Computed values

compound; space group; theory; volume per atom [Å³ per atom]
InSbO4; P21/c; r2SCAN+rVV10; 12.1
Sc2CrMoN5; P-1; r2SCAN meta-GGA; 11.3